crystal  space group  case  method  result  expt.
KNbTeO6  Imma  -  r2SCAN+rVV10  ρ_calc 4.39 g/cm^3; formation energy with respect to competing phases -53 meV/atom; atomization energy per atom 5.11 eV per atom  -
cubic LiCo₂Ga  Fm3̄m  -  GGA-PBE  ρ_calc 7.10 g/cm^3; formation energy with respect to competing phases 145 meV/atom; atomization energy per atom 3.60 eV per atom; density of states at the Fermi energy 1.37 per eV per atom  -
SrHg2InTe4  P222  -  r²SCAN  ρ_calc 6.82 g/cm^3; formation energy with respect to competing phases 59 meV/atom; atomization energy per atom 2.46 eV per atom  -
trigonal Lu₂Hf₂BS₃  P3̄m1  spin polarization neglected  GGA-PBE  ρ_calc 9.50 g/cm^3; atomization energy per atom 6.04 eV per atom; density of states at the Fermi energy 0.42 per eV per atom  -
tetragonal KCuMoS₄  I4̄  -  r²SCAN  ρ_calc 3.11 g/cm^3; formation energy with respect to competing phases 11 meV/atom; atomization energy per atom 4.01 eV per atom  -
rhombohedral Ca₃S₂Br₂  R3̄m  -  vdW-DF-cx  ρ_calc 3.09 g/cm^3  -
rhombohedral cobalt metasilicate  R3̄  -  r2SCAN+U  ρ_calc 4.99 g/cm^3; formation energy with respect to competing phases 91 meV/atom  CoSiO3 (orthopyroxene, Pbca): density = 4.222 g/cm³
rhombohedral NiMn₂GeO₆  R3  -  r2SCAN+rVV10  ρ_calc 5.77 g/cm^3; formation energy with respect to competing phases 24 meV/atom  -
Zr2SnSi3O12  I41/amd  -  r²SCAN  ρ_calc 4.91 g/cm^3; formation energy with respect to competing phases 49 meV/atom; atomization energy per atom 6.53 eV per atom  -
monoclinic CsCrP₂S₇  C2  -  r²SCAN  ρ_calc 2.72 g/cm^3; formation energy with respect to competing phases -24 meV/atom; atomization energy per atom 3.62 eV per atom  -
triclinic LiFe₂F₆  P1  -  r2SCAN+U  ρ_calc 3.76 g/cm^3  -
orthorhombic Mn₂PN₃  Cmc2₁  -  r²SCAN  ρ_calc 4.61 g/cm^3; atomization energy per atom 4.71 eV per atom  -
tetragonal Ba₃Gd₂O₅Br₂  I4/mmm  -  r2SCAN+rVV10  ρ_calc 6.24 g/cm^3; formation energy with respect to competing phases 21 meV/atom; atomization energy per atom 5.90 eV per atom  -
triclinic Ge₂Te₃  P1  -  r2SCAN+rVV10  ρ_calc 4.92 g/cm^3; formation energy with respect to competing phases 19 meV/atom; atomization energy per atom 3.16 eV per atom  -
orthorhombic RhTeCl  Pmmn  -  r2SCAN+D4  ρ_calc 6.29 g/cm^3; formation energy with respect to competing phases 57 meV/atom; density of states at the Fermi energy 0.20 per eV per atom  -
BiBO3  R3m  -  optB86b-vdW  ρ_calc 7.35 g/cm^3; formation energy with respect to competing phases 62 meV/atom  -
tetragonal Na₃Li₇S₅  I4mm  -  r2SCAN+rVV10  ρ_calc 1.88 g/cm^3; formation energy with respect to competing phases 27 meV/atom; atomization energy per atom 3.43 eV per atom  -
tetragonal MnCuGe  P4/nmm  -  r²SCAN  ρ_calc 7.33 g/cm^3; atomization energy per atom 3.79 eV per atom; density of states at the Fermi energy 0.306 per eV per atom  -
rhombohedral LiEuTi₂O₆  R3  -  r²SCAN  ρ_calc 4.79 g/cm^3; formation energy with respect to competing phases 45 meV/atom; atomization energy per atom 6.17 eV per atom  -
Mn2F3  P-3m1  -  r2SCAN+U  ρ_calc 3.93 g/cm^3; formation energy with respect to competing phases 212 meV/atom  -
rhombohedral CsLuZn₃Se₅  R3m  -  r2SCAN+rVV10  ρ_calc 5.83 g/cm^3; formation energy with respect to competing phases 42 meV/atom; atomization energy per atom 3.66 eV per atom  -
Na2SiH6  Fm-3m  -  r²SCAN  ρ_calc 1.51 g/cm^3; formation energy with respect to competing phases -7 meV/atom; atomization energy per atom 2.45 eV per atom  -
tetragonal Mn₃FeIr₆  I4/mmm  -  r²SCAN  ρ_calc 16.70 g/cm^3; formation energy with respect to competing phases 27 meV/atom; atomization energy per atom 6.01 eV per atom; density of states at the Fermi energy 0.68 per eV per atom  -
monoclinic U₃CS  C2  -  r²SCAN  ρ_calc 13.62 g/cm^3; atomization energy per atom 6.13 eV per atom; density of states at the Fermi energy 1.214 per eV per atom  -
rhombohedral cesium cadmium nitrite  R3  -  GGA-PBE  ρ_calc 3.64 g/cm^3; formation energy with respect to competing phases 86 meV/atom; atomization energy per atom 3.94 eV per atom  -
orthorhombic Li₂Mg₃Sn₂  Ibam  -  r²SCAN  ρ_calc 3.44 g/cm^3; formation energy with respect to competing phases 18 meV/atom; atomization energy per atom 2.44 eV per atom; density of states at the Fermi energy 0.053 per eV per atom  -
orthorhombic Ta₄NiB₄H  Immm  -  r²SCAN  ρ_calc 13.43 g/cm^3; formation energy with respect to competing phases 34 meV/atom; atomization energy per atom 7.05 eV per atom; density of states at the Fermi energy 0.21 per eV per atom  -
hexagonal Nb₃Te₄  P6₃/m  -  GGA-PBE  ρ_calc 7.08 g/cm^3; formation energy with respect to competing phases -38 meV/atom; atomization energy per atom 4.84 eV per atom; density of states at the Fermi energy 0.53 per eV per atom  -
cubic LuZn₂  Fd3̄m  -  r²SCAN  ρ_calc 9.51 g/cm^3; formation energy with respect to competing phases 55 meV/atom; atomization energy per atom 2.79 eV per atom; density of states at the Fermi energy 0.55 per eV per atom  -
trigonal Hf₂CO₂  P3̄m1  -  r2SCAN+rVV10  ρ_calc 11.50 g/cm^3; formation energy with respect to competing phases 161 meV/atom; atomization energy per atom 7.96 eV per atom  -
triclinic K₇Gd₄Cu₄Mo₈O₄₀  P1  -  r²SCAN  ρ_calc 4.34 g/cm^3; formation energy with respect to competing phases 49 meV/atom; atomization energy per atom 5.33 eV per atom; density of states at the Fermi energy 0.13 per eV per atom  -
hexagonal YCo₂  P6₃/mmc  -  r²SCAN  ρ_calc 7.31 g/cm^3; formation energy with respect to competing phases 54 meV/atom; atomization energy per atom 4.60 eV per atom; density of states at the Fermi energy 0.74 per eV per atom  -